DFT results

Fe₄HfMnO₈ in F4̄3m
functional: PW91
remark: not the ground state; doubtful: it includes the strain energy of another functional's geometry
energy of mixing ΔE_mix (reference states: Fe₂HfO₄ and Fe₂MnO₄, both in space group Fd3̄m): -19.66 meV per atom